Relaxed structures from a DFT study of the reaction S (adatom) + Si (top layer) → S (top layer) + Si (adatom) (incorporation of an adatom) on clean Si(001)-2×1, strained by +3.0% in its plane

They can include metastable forms and reference structures, such as a clean host or a free molecule. Learned potentials proposed many of the starting structures, and made any amorphous part.

A slab (H32SSi112), relaxed in r2SCAN+rVV10 with the first 64 atoms held:
145
Lattice="15.836 0 0 0 15.836 0 0 0 22.5" pbc="T T F"
H 1.98 0.826 6
H 5.939 0.826 6
H 9.898 0.826 6
H 13.857 0.826 6
H 1.98 3.134 6
H 5.939 3.134 6
H 9.898 3.134 6
H 13.857 3.134 6
H 1.98 4.785 6
H 5.939 4.785 6
H 9.898 4.785 6
H 13.857 4.785 6
H 1.98 7.093 6
H 5.939 7.093 6
H 9.898 7.093 6
H 13.857 7.093 6
H 1.98 8.743 6
H 5.939 8.743 6
H 9.898 8.743 6
H 13.857 8.743 6
H 1.98 11.052 6
H 5.939 11.052 6
H 9.898 11.052 6
H 13.857 11.052 6
H 1.98 12.703 6
H 5.939 12.703 6
H 9.898 12.703 6
H 13.857 12.703 6
H 1.98 15.011 6
H 5.939 15.011 6
H 9.898 15.011 6
H 13.857 15.011 6
Si 1.98 1.98 6.943
Si 5.939 1.98 6.943
Si 9.898 1.98 6.943
Si 13.857 1.98 6.943
Si 1.98 5.939 6.943
Si 5.939 5.939 6.943
Si 9.898 5.939 6.943
Si 13.857 5.939 6.943
Si 1.98 9.898 6.943
Si 5.939 9.898 6.943
Si 9.898 9.898 6.943
Si 13.857 9.898 6.943
Si 1.98 13.857 6.943
Si 5.939 13.857 6.943
Si 9.898 13.857 6.943
Si 13.857 13.857 6.943
Si 0 1.98 8.273
Si 3.959 1.98 8.273
Si 7.918 1.98 8.273
Si 11.877 1.98 8.273
Si 0 5.939 8.273
Si 3.959 5.939 8.273
Si 7.918 5.939 8.273
Si 11.877 5.939 8.273
Si 0 9.898 8.273
Si 3.959 9.898 8.273
Si 7.918 9.898 8.273
Si 11.877 9.898 8.273
Si 0 13.857 8.273
Si 3.959 13.857 8.273
Si 7.918 13.857 8.273
Si 11.877 13.857 8.273
Si 0.001 0.012 9.581
Si 4.014 0.002 9.59
Si 7.898 0.001 9.601
Si 11.925 -0.001 9.597
Si 3.978 3.962 9.607
Si 7.885 3.953 9.623
Si 11.892 3.953 9.614
Si 15.772 3.958 9.602
Si 4.003 7.916 9.584
Si 7.909 7.922 9.605
Si 11.936 7.921 9.597
Si 15.807 7.923 9.614
Si 3.971 11.871 9.599
Si 7.863 11.875 9.605
Si 11.886 11.883 9.605
Si 15.788 11.866 9.579
Si 2.012 0.003 10.818
Si 1.946 3.963 10.822
Si 2.005 7.92 10.821
Si 9.939 7.94 10.83
Si 1.946 11.871 10.818
Si 9.913 15.81 10.833
Si 9.891 3.938 10.887
Si 9.863 11.872 10.85
Si 13.903 0.029 10.985
Si 5.924 3.965 11.044
Si 13.825 3.965 11.05
Si 5.944 7.915 11.003
Si 13.851 11.849 10.993
Si 5.906 11.861 11.028
Si 5.953 15.831 11.023
Si 13.862 7.94 11.059
Si 1.976 1.982 12.103
Si 1.974 5.942 12.106
Si 9.94 5.963 12.113
Si 1.969 9.896 12.112
Si 9.935 9.906 12.131
Si 1.966 13.854 12.095
Si 9.828 13.852 12.138
Si 9.922 1.92 12.169
Si 13.931 13.862 12.276
Si 5.911 1.973 12.411
Si 13.865 1.971 12.428
Si 5.927 5.968 12.419
Si 13.837 5.953 12.433
Si 5.922 9.862 12.403
Si 5.887 13.848 12.395
Si 13.8 9.925 12.462
Si 11.849 13.862 13.386
Si 8.088 5.952 13.537
Si 8.065 9.928 13.519
Si 3.816 1.877 13.626
Si 8.002 2.037 13.628
Si 0.131 2.082 13.623
Si 0.118 5.849 13.62
Si 3.822 6.046 13.631
Si 3.823 9.792 13.627
Si 0.102 10.003 13.619
Si 7.938 13.657 13.637
Si 0.113 13.759 13.603
Si 3.803 13.95 13.61
Si 11.789 1.852 13.702
Si 11.741 6.088 13.669
Si 11.687 9.938 13.731
Si 2.947 3.963 14.333
Si 10.923 3.977 14.336
Si 0.99 7.929 14.335
Si 2.935 11.87 14.326
Si 0.996 15.834 14.321
Si 8.752 15.735 14.352
S 8.597 7.934 14.651
Si 10.872 12.017 14.743
Si 8.687 4.006 14.812
Si 11.076 15.642 14.802
Si 0.721 3.967 14.977
Si 3.215 7.921 14.988
Si 8.496 11.773 15.004
Si 0.709 11.884 14.965
Si 3.219 15.827 14.975
Si 10.996 7.978 15.092
Si 12.18 13.716 15.761

A slab (H32SSi112), relaxed in r2SCAN+rVV10 with the first 64 atoms held:
145
Lattice="15.836 0 0 0 15.836 0 0 0 22.5" pbc="T T F"
H 1.98 0.826 6
H 5.939 0.826 6
H 9.898 0.826 6
H 13.857 0.826 6
H 1.98 3.134 6
H 5.939 3.134 6
H 9.898 3.134 6
H 13.857 3.134 6
H 1.98 4.785 6
H 5.939 4.785 6
H 9.898 4.785 6
H 13.857 4.785 6
H 1.98 7.093 6
H 5.939 7.093 6
H 9.898 7.093 6
H 13.857 7.093 6
H 1.98 8.743 6
H 5.939 8.743 6
H 9.898 8.743 6
H 13.857 8.743 6
H 1.98 11.052 6
H 5.939 11.052 6
H 9.898 11.052 6
H 13.857 11.052 6
H 1.98 12.703 6
H 5.939 12.703 6
H 9.898 12.703 6
H 13.857 12.703 6
H 1.98 15.011 6
H 5.939 15.011 6
H 9.898 15.011 6
H 13.857 15.011 6
Si 1.98 1.98 6.943
Si 5.939 1.98 6.943
Si 9.898 1.98 6.943
Si 13.857 1.98 6.943
Si 1.98 5.939 6.943
Si 5.939 5.939 6.943
Si 9.898 5.939 6.943
Si 13.857 5.939 6.943
Si 1.98 9.898 6.943
Si 5.939 9.898 6.943
Si 9.898 9.898 6.943
Si 13.857 9.898 6.943
Si 1.98 13.857 6.943
Si 5.939 13.857 6.943
Si 9.898 13.857 6.943
Si 13.857 13.857 6.943
Si 0 1.98 8.273
Si 3.959 1.98 8.273
Si 7.918 1.98 8.273
Si 11.877 1.98 8.273
Si 0 5.939 8.273
Si 3.959 5.939 8.273
Si 7.918 5.939 8.273
Si 11.877 5.939 8.273
Si 0 9.898 8.273
Si 3.959 9.898 8.273
Si 7.918 9.898 8.273
Si 11.877 9.898 8.273
Si 0 13.857 8.273
Si 3.959 13.857 8.273
Si 7.918 13.857 8.273
Si 11.877 13.857 8.273
Si 3.98 0.003 9.603
Si 15.785 0.001 9.586
Si 4.011 3.962 9.595
Si 7.898 3.962 9.603
Si 11.911 3.961 9.612
Si 15.81 3.961 9.608
Si 3.974 7.92 9.599
Si 7.872 7.916 9.592
Si 11.924 7.918 9.573
Si 15.788 7.92 9.59
Si 4.015 11.874 9.595
Si 7.901 11.876 9.6
Si 11.926 11.875 9.604
Si 15.816 11.875 9.607
Si 7.879 15.833 9.618
Si 11.882 15.832 9.61
Si 1.949 0.001 10.818
Si 2.005 3.96 10.822
Si 1.952 7.921 10.823
Si 9.909 7.918 10.77
Si 2.01 11.877 10.822
Si 9.915 11.863 10.832
Si 9.9 3.975 10.857
Si 9.879 15.808 10.885
Si 5.918 0.009 11.039
Si 13.84 0.003 11.006
Si 5.955 3.966 11.029
Si 13.861 3.972 11.045
Si 5.917 7.922 11.024
Si 13.847 7.925 11.015
Si 5.962 11.879 11.029
Si 13.872 11.871 11.041
Si 9.939 9.866 12.042
Si 1.972 1.98 12.103
Si 9.857 1.982 12.142
Si 1.975 5.941 12.106
Si 9.925 5.98 12.08
Si 1.977 9.899 12.109
Si 1.977 13.858 12.102
Si 9.871 13.806 12.16
Si 5.929 1.997 12.424
Si 13.866 1.97 12.398
Si 5.923 5.956 12.411
Si 13.842 5.969 12.419
Si 5.933 9.891 12.416
Si 13.83 9.882 12.424
Si 5.921 13.858 12.41
Si 13.878 13.872 12.393
Si 8.08 5.943 13.519
Si 8.117 9.84 13.5
Si 0.124 1.877 13.621
Si 8.02 2.005 13.646
Si 11.768 1.979 13.605
Si 3.821 2.082 13.618
Si 3.823 5.845 13.626
Si 0.118 6.049 13.616
Si 11.737 6.11 13.637
Si 0.114 9.799 13.618
Si 11.69 9.778 13.598
Si 3.829 10.001 13.633
Si 3.823 13.758 13.619
Si 8.003 13.837 13.625
Si 11.792 13.777 13.612
Si 0.129 13.961 13.618
Si 2.947 0.001 14.329
Si 0.991 3.964 14.32
Si 10.843 4.041 14.266
Si 2.946 7.924 14.337
Si 0.999 11.878 14.325
Si 10.795 15.79 14.319
S 8.599 7.93 14.668
Si 11.149 11.794 14.74
Si 8.624 4.022 14.802
Si 8.612 11.814 14.777
Si 8.58 15.83 14.825
Si 0.72 0 14.985
Si 3.213 3.96 14.972
Si 0.72 7.924 14.976
Si 3.224 11.884 14.985
Si 11.032 7.956 15.079
Si 9.924 12.7 16.465
